Computed values

compound  space group  case  method  remark  calculated bandgap [eV]  expt.
AuMnZn2  P4/mmm  -  r2SCAN+rVV10  -  0.00  -
Pb4S2SeTe  P2/m  -0.5% isotropic strain within the (001) plane  LDA  -  0.15  -
Pb3SnTi2O9  Cm  +1% uniaxial strain along [010]  BLYP  doubtful: the cell may not be fully relaxed  2.36  -
InNaS2  R-3m  +3% biaxial strain in (0001), no Poisson relaxation  LDA  -  1.73  unstrained InNaS2 (R-3m): band gap 2.3 eV